DFT results

* amorphous InGaZnO4 with a low mass density of 5.24 g cm⁻³, H atom (neighbours Zn at 1.72 Å (which has 3 O), In at 1.93 Å (4 O); nearest O at 2.87 and 2.87 Å) at an O vacancy holding two H (charge 0; as two H on metals; the missing O was bonded to 2 In and 2 Zn; nearest metals Zn at 2.1 Å, In at 2.2 Å, Zn at 2.6 Å, In at 3.2 Å and Ga at 3.4 Å): HSE06 on r²SCAN geometries (remark: such values missed their lab check, which had only other elements; a learned potential made the glass; includes a lasting rearrangement of the glass) electric quadrupole coupling constant C_Q of the ²H nucleus 0.061 MHz, EFG asymmetry parameter η 0.20